crystal  symmetry  theory  result
Ca-Rh compound Ca5Rh2  C2/c, No. 15  r2SCAN meta-GGA  twice the first moment of the Eliashberg function α²F(ω) 33.6 meV²; logarithmic average phonon frequency ω_log in r2SCAN, including any spin-orbit correction 11.0 meV
Mg-Rh-Ag compound Mg6RhAg5  Immm, No. 71  r2SCAN meta-GGA  twice the first moment of the Eliashberg function α²F(ω) 83 meV²; logarithmic average phonon frequency ω_log in r2SCAN, including any spin-orbit correction 12.3 meV
Sc5NbRu6  Immm  r2SCAN meta-GGA  twice the first moment of the Eliashberg function α²F(ω) 126 meV²; logarithmic average phonon frequency ω_log in r2SCAN, including any spin-orbit correction 19.6 meV
ScNi2Ge (scandium nickel germanide)  P63/mmc, No. 194  r2SCAN meta-GGA  twice the first moment of the Eliashberg function α²F(ω) 129 meV²; logarithmic moment ω_log of the Eliashberg spectral function at the r2SCAN level 18.8 meV
Hf3GaN (hafnium gallium nitride)  Cmcm, No. 63  Eliashberg theory (on r2SCAN's linear response, with PBEsol's spin-orbit correction)  twice the first moment of the Eliashberg function α²F(ω) 253 meV²; logarithmic average phonon frequency ω_log in r2SCAN, including any spin-orbit correction 16.7 meV
Na5Pb  C2/m  Eliashberg theory (on r2SCAN's linear response, with PBEsol's spin-orbit correction)  twice the first moment of the Eliashberg function α²F(ω) 36.4 meV²; logarithmic average phonon frequency ω_log in r2SCAN, including any spin-orbit correction 6.1 meV
Pr2Cu2Ge3 (praseodymium copper germanide)  Cmcm, No. 63  r2SCAN meta-GGA  twice the first moment of the Eliashberg function α²F(ω) 63.8 meV²; logarithmic moment ω_log of the Eliashberg spectral function at the r2SCAN level 12.9 meV
Sc2SiSe  Cmcm  r2SCAN meta-GGA  twice the first moment of the Eliashberg function α²F(ω) 178 meV²; logarithmic average phonon frequency ω_log in r2SCAN, including any spin-orbit correction 22.8 meV
Ti-W-In compound Ti2WIn  P4/mmm, No. 123  Eliashberg theory (on r2SCAN's linear response, with PBEsol's spin-orbit correction)  twice the first moment of the Eliashberg function α²F(ω) 209 meV²; logarithmic average phonon frequency ω_log in r2SCAN, including any spin-orbit correction 18.3 meV
Ni3PtSi4 (nickel platinum silicide)  P21/m, No. 11  r2SCAN meta-GGA  twice the first moment of the Eliashberg function α²F(ω) 195 meV²; logarithmic moment ω_log of the Eliashberg spectral function at the r2SCAN level 20.3 meV
PtTe (platinum telluride)  R-3m, No. 166  Eliashberg theory (on r2SCAN's linear response, with PBEsol's spin-orbit correction)  twice the first moment of the Eliashberg function α²F(ω) 65.2 meV²; logarithmic average phonon frequency ω_log in r2SCAN, including any spin-orbit correction 9.2 meV
HfZrRu2  Fm-3m  r2SCAN meta-GGA  twice the first moment of the Eliashberg function α²F(ω) 62.8 meV²; logarithmic moment ω_log of the Eliashberg spectral function at the r2SCAN level 20.0 meV